Within r2SCAN+U, CoGdO6Sr3 (R-3c) is found to have a hole mass (in the ab plane) of 2.7 m_e and a hole mass (along c) of 2.5 m_e. Within r2SCAN, MnO2Se2Y2 (Cmc21) is found to have a hole mass (along a) of 2.6 m_e and a hole mass (along b) of 2.6 m_e. Cs2PuS6Y2 (C2/m) was studied in r2SCAN+rVV10, where its hole mass (along b) equals 1.5 m_e, its hole mass (along a) equals 1.9 m_e and its hole mass (normal to the ab plane) equals 16 m_e. BaLa4O15Ti4 (P3c1) was studied in r2SCAN, where its hole mass (in the ab plane) equals 5.9 m_e and its hole mass (along c) equals 8.0 m_e.